Computed values

the aqueous cleavage of the Sn-O bond of Sn(OH)3-OIn(OH)2(H2O) (a cluster model of an oxide of In, Ga, Zn or Sn, such as IGZO or ITO) by F⁻, 3 further explicit waters, etchant at 1 mol/L, a path on which the metal first binds the new group by ωB97M-V/C-PCM//B3LYP-D4 (remark: this method missed its lab check; includes the metal's uptake of water; the metal may hold too few waters; forms with a further bridge, which can be much lower, were left out) => Gibbs free energy of association of the separated reactants into the reactant complex at 25 °C -104.9 kJ/mol, ΔG_TS1 relative to the sum of the isolated reactants (Sn–F bond making, T = 25 °C) -69.4 kJ/mol, Gibbs free energy of the intermediate (bond intact, new non-water ligand on the metal) relative to the separated reactants at 25 °C -130.2 kJ/mol, Gibbs free energy of the product complex relative to the separated reactants at 25 °C -92.7 kJ/mol
hydrolytic cleavage of the aluminum–nitrogen bond of the AlN model compound Al(OH)2(H2O)-NH2 by H2O in an aqueous medium, 3 further explicit waters, in pure water, hydrolysis by ωB97M-V/C-PCM//B3LYP-D4 (remark: this method missed its lab check; includes the metal's uptake of water; the metal may hold too few waters) => Gibbs free energy of association of the separated reactants into the reactant complex at 25 °C 5.2 kJ/mol, ΔGTS relative to the free reactants for Al–N bond scission at 25 °C 27.2 kJ/mol, Gibbs free energy of the product complex relative to the separated reactants at 25 °C -16.5 kJ/mol
reaction of the F⁻ anion with the silicon nitride model compound SiF3-NHSi(OH)3 to break the Si–N bond under aqueous conditions, 3 further explicit waters, etchant at 1 mol/L, associative path by ωB97M-V/SMD//B3LYP-D4 (remark: this method missed its lab check) => Gibbs free energy of association of the separated reactants into the reactant complex at 25 °C 11.2 kJ/mol, ΔG_TS1 relative to the sum of the isolated reactants (Si–F bond making, T = 25 °C) 16.3 kJ/mol, free energy of intermediate 1 (adduct) at 25 °C with respect to the separated reactants -38.5 kJ/mol, Gibbs free energy change ΔG on going from the separated reactants to the second TS (Si–O bond formation) at 25 °C -2.8 kJ/mol, relative Gibbs energy of the adduct INT2 (25 °C, separated reactants as zero) -7.3 kJ/mol, G_rel of the 3rd TS (2 H transfers, T = 25 °C, separated reactants as reference) 13.0 kJ/mol
zirconium–oxygen bond rupture by the combined action of HF and H3O⁺ in water for the Zr(OSiH3)2(OH)–OSiH3 cluster representing zirconium silicate, 3 further explicit waters, etchant at 1 mol/L, its parts already together, a path on which the metal first binds the new group by r²SCAN-D4/SMD//B3LYP-D4 (remark: this method missed its lab check; includes the metal's uptake of water; the metal may hold too few waters; forms with a further bridge, which can be much lower, were left out) => Gibbs free energy of association of the separated reactants into the reactant complex at 25 °C -54.5 kJ/mol, ΔG_TS1 relative to the sum of the isolated reactants (Zr–F bond making, T = 25 °C) -20.2 kJ/mol, ΔG(INT1) at 25 °C relative to separated reactants (scissile bond intact, incoming non-water ligand coordinated to the metal) -27.8 kJ/mol, ΔG(TS2, 2 H transfers) vs. separated reactants at 25 °C -25.9 kJ/mol, Gibbs free energy of the second intermediate (bond intact, new non-water ligand on the metal) relative to the separated reactants at 25 °C -69.1 kJ/mol, G(INT3) − G(separated reactants) at 25 °C with the bond intact and a new non-water group bound to the metal -67.1 kJ/mol
the aqueous cleavage of the Sn-O bond of Sn(OH)3-OSn(OH)3 (a cluster model of SnO2) by HF2⁻, 6 further explicit waters, etchant at 1 mol/L, a path on which the metal first binds the new group by ωB97M-V/C-PCM//B3LYP-D4 (remark: this method missed its lab check; includes the metal's uptake of water; the metal may hold too few waters; forms with a further bridge, which can be much lower, were left out) => Gibbs free energy of association of the separated reactants into the reactant complex at 25 °C -138.7 kJ/mol, relative Gibbs energy of TS1 (Sn-F bond forming and H transfer, 25 °C, separated reactants taken as zero) -90.9 kJ/mol, ΔG(INT1) at 25 °C relative to separated reactants (scissile bond intact, incoming non-water ligand coordinated to the metal) -152.8 kJ/mol, Gibbs free energy change ΔG on going from the separated reactants to the second TS (Sn–F bond formation) at 25 °C -116.7 kJ/mol, Gibbs free energy of the second intermediate (bond intact, new non-water ligand on the metal) relative to the separated reactants at 25 °C -188.3 kJ/mol, Gibbs free energy of TS3 (H transfer) relative to the separated reactants at 25 °C -119.7 kJ/mol
the aqueous cleavage of the Si-H bond of Si(GeH3)3-H (a cluster model of SiGe) by water (helped by NH3), 3 further explicit waters, etchant at 1 mol/L, associative path by ωB97M-V/SMD//B3LYP-D4 (remark: this method missed its lab check) => Gibbs free energy of association of the separated reactants into the reactant complex at 25 °C 29.6 kJ/mol, relative Gibbs energy of TS1 (Si-O bond forming and H transfer, 25 °C, separated reactants taken as zero) 86.1 kJ/mol, Gibbs energy of the addition intermediate at 25 °C measured from the isolated reactants 66.7 kJ/mol, Gibbs free energy of TS2 (Si–H bond cleavage with H transfer) relative to the separated reactants at 25 °C 108.3 kJ/mol, Gibbs free energy of the product complex relative to the separated reactants at 25 °C -23.4 kJ/mol
H3PO4-assisted hydrolysis of the Si–Ge bond in the SiGe cluster model Si(GeH3)2(OH)-GeH3 in aqueous solution, 3 further explicit waters, etchant at 1 mol/L, direct path with no adduct by PBE0-D3(BJ)/SMD//B3LYP-D4 (remark: this method missed its lab check) => Gibbs free energy of association of the separated reactants into the reactant complex at 25 °C 1.9 kJ/mol, G(TS1) − G(separated reactants) at 25 °C (forming Si–O and breaking Si–Ge with H transfer) 96.4 kJ/mol, ΔG of the intermediate vs. separated reactants (bond broken, new group bound to the center, 25 °C) 79.3 kJ/mol, ΔG(TS2, 2 H transfers) vs. separated reactants at 25 °C 75.6 kJ/mol, Gibbs free energy of the product complex relative to the separated reactants at 25 °C -38.4 kJ/mol
the aqueous cleavage of the Si-Ge bond of Si(GeH3)(SiH3)(OH)-GeH3 (a cluster model of SiGe) by HF, 3 further explicit waters, etchant at 1 mol/L, associative path by LC-ωPBE-D3(BJ)/SMD//B3LYP-D4 (remark: this method missed its lab check) => Gibbs free energy of association of the separated reactants into the reactant complex at 25 °C 17.7 kJ/mol, free energy of intermediate 1 (adduct) at 25 °C with respect to the separated reactants 63.8 kJ/mol, G(TS2) − G(separated reactants) for the Si–Ge bond-breaking step at 25 °C 92.5 kJ/mol, second-intermediate free energy referenced to the free reactants (bond broken, entering group bonded to the centre, 25 °C) 76.4 kJ/mol, G_rel of the 3rd TS (2 H transfers, T = 25 °C, separated reactants as reference) 75.1 kJ/mol, Gibbs free energy of the product complex relative to the separated reactants at 25 °C -62.0 kJ/mol
the aqueous cleavage of the Si-N bond of Si(OH)3-NHSi(NH2)3 (a cluster model of silicon nitride) by water (helped by H3PO4), 3 further explicit waters, etchant at 1 mol/L, associative path by r²SCAN-D4/SMD//B3LYP-D4 (remark: this method missed its lab check) => Gibbs free energy of association of the separated reactants into the reactant complex at 25 °C -32.6 kJ/mol, ΔG_TS1 relative to the sum of the isolated reactants (Si–O bond making, T = 25 °C) 21.8 kJ/mol, free energy of intermediate 1 (adduct) at 25 °C with respect to the separated reactants 16.8 kJ/mol, relative Gibbs energy of the adduct INT2 (25 °C, separated reactants as zero) 26.5 kJ/mol, Gibbs free energy of TS3 (H transfer) relative to the separated reactants at 25 °C 27.5 kJ/mol, Int3 adduct free energy vs. free reactants (25 °C) 9.1 kJ/mol
Si(SiH3)(OH)2-H cluster (silicon model) with its Si-H bond oxidized by H2O2 and HCl in aqueous solution, 3 further explicit waters, etchant at 1 mol/L, its parts already together, multistep oxidation by PBE0-D3(BJ)/SMD//B3LYP-D4 (remark: this method missed its lab check) => Gibbs free energy of association of the separated reactants into the reactant complex at 25 °C 4.2 kJ/mol, ΔG(separated reactants → TS1) for Si-O formation with 2 H transfers at 25 °C 59.6 kJ/mol, Gibbs energy of the addition intermediate at 25 °C measured from the isolated reactants 43.6 kJ/mol, G(TS2) − G(separated reactants), H–O forming, Si–H breaking, O–O breaking, 2 H transfers, 25 °C 93.3 kJ/mol, Gibbs free energy of the product complex relative to the separated reactants at 25 °C -448.6 kJ/mol
oxidation of the Ga–P bond in the GaP cluster model Ga(OH)2(H2O)-PH2 by H2O2 in aqueous solution, 6 further explicit waters, etchant at 1 mol/L, multistep oxidation by r²SCAN-D4/SMD//B3LYP-D4 (remark: this method missed its lab check; includes the metal's uptake of water; the metal may hold too few waters) => Gibbs free energy of association of the separated reactants into the reactant complex at 25 °C -16.9 kJ/mol, ΔG_TS1 relative to the sum of the isolated reactants (Ga–O bond making, T = 25 °C) 30.3 kJ/mol, ΔG(INT1) at 25 °C relative to separated reactants (scissile bond intact, incoming non-water ligand coordinated to the metal) -20.0 kJ/mol, ΔG of TS2 vs. separated reactants (H transfer, 25 °C) 37.9 kJ/mol, Gibbs free energy of the second intermediate (bond intact, new non-water ligand on the metal) relative to the separated reactants at 25 °C -4.6 kJ/mol, Gibbs free energy of TS3 relative to separated reactants, P-O formation with Ga-P and O-O cleavage and H transfer, at 25 °C 25.6 kJ/mol
wet-etch step in which aqueous OH⁻ breaks the Al-N bond of the AlN cluster model AlCl2(H2O)-NHAl(OH)2(H2O), 3 further explicit waters, etchant at 1 mol/L, hydrolysis by LC-ωPBE-D3(BJ)/SMD//B3LYP-D4 (remark: this method missed its lab check; includes the metal's uptake of water; the metal may hold too few waters; forms with a further bridge, which can be much lower, were left out) => Gibbs free energy of association of the separated reactants into the reactant complex at 25 °C -48.3 kJ/mol, ΔGTS relative to the free reactants for Al–N bond scission at 25 °C -8.5 kJ/mol, Gibbs free energy of the product complex relative to the separated reactants at 25 °C -95.6 kJ/mol